Calculated properties

As2 B3 Sb1 [P-4m2, tetragonal] was studied in r2SCAN (remark: without LO-TO splitting), where its top zone-centre optical mode equals 699 1/cm.
Be3Cd2Zn2Te7 [R3m] was studied in PET-OMAD-S (machine-learned potential), where its lowest Γ-point phonon frequency excluding acoustic modes (imaginary reported as negative) equals 21.19 1/cm, its lattice thermal conductivity at 300 K, averaged over x, y and z equals 6.561 W m⁻¹ K⁻¹, its phonon thermal conductivity κ_ph in the plane normal to c at 300 K equals 7.644 W m⁻¹ K⁻¹, its κ_L,c(300 K) equals 4.394 W m⁻¹ K⁻¹ and its directionally averaged lattice thermal conductivity at 300 K without isotope scattering equals 6.875 W m⁻¹ K⁻¹.
ordered Ge0.25Si0.75O2 [P2/m, monoclinic] was studied in r2SCAN, where its G_VRH equals 202.9 GPa, its polycrystalline Young's modulus (Hill) equals 495.4 GPa, its Poisson's ratio (Hill) equals 0.221, its polycrystalline longitudinal sound velocity equals 10.84 km/s and its transverse sound velocity v_t of the polycrystalline aggregate equals 6.485 km/s.
ordered PdTeSe0.5S0.5 [Pm, monoclinic] was studied in AM05, where its D(E) averaged from about 0.2 eV below to about 0.2 eV above E_F equals 0.444 states/eV per atom.
Within LDA, Cl6 Na1 V1 [R-3, rhombohedral] (remark: doubtful: it relaxed to a cell whose proportions differ from the given one's by over 8%) is found to have a calculated band-gap energy of 0.70 eV.
Within HSE12s, Ag2 Bi1 Ga1 S4 [I-4, tetragonal] (remark: doubtful: the cell is unstable against strain in DFT) is found to have a C11 of 62.54 GPa, a C12 of 46.88 GPa, a C13 of 48.36 GPa, a C33 of 68.46 GPa and a C44 of -9.69 GPa.
Within HISS, Al1 As1 N2 Ti4 [P-6m2, hexagonal] is found to have a mean atomic volume of 12.7 Å^3/atom.
Al1 Mo1 [Cmmm, orthorhombic] was studied in LDA, where its D(E) averaged from about 0.2 eV below to about 0.2 eV above E_F equals 0.564 states/eV per atom and its mean Fermi velocity ⟨v_F⟩ equals 6.730 10⁵ m/s.
Mg2 O8 P2 Sr1 [P-3, trigonal] was studied in r2SCAN, where its formation energy equals -2.93 eV/atom.
Within MACE-MPA-0 (machine-learned potential), Sc5Nb2O12 [C2/m] (on the lattice of La5Nb2O12) (remark: without LO-TO splitting) is found to have a top zone-centre optical mode of 664 1/cm.
Within r2SCAN, Be1 Hg1 Mg2 Te4 [R3m, rhombohedral] is found to have an electron band mass of 0.14 m_e.
Cl2 H1 K3 [P-3m1, trigonal] was studied in PBEsol (remark: doubtful), where its hole effective mass m_h* harmonically averaged over directions equals 5.001 m_e.
Within r2SCAN, N3 Sc4 [Pm-3m, cubic] is found to have an electron-phonon coupling constant λ of 0.264 and an electron MFP at 300 K of 4.945 nm.
Ag1 Sc1 Se3 Sr1 [Cmcm, orthorhombic] was studied in r²SCAN+D3(BJ) (remark: doubtful: it includes the strain energy of another functional's geometry), where its formation energy equals -1.63 eV/atom.
Within SG4, ordered In0.5Al0.5Se [C2/c, monoclinic] is found to have a mean atomic volume of 24.1 Å^3/atom.
La3 Lu1 Na4 O4 [I4mm, tetragonal] was studied in r2SCAN, where its density ρ equals 3.704 g/cm3, its mean NN distance equals 2.667 angstrom, its lattice parameter a equals 5.835 angstrom, its lattice parameter c equals 19.69 angstrom and its average Na-site bond length (5 nearest neighbors) equals 3.598 angstrom.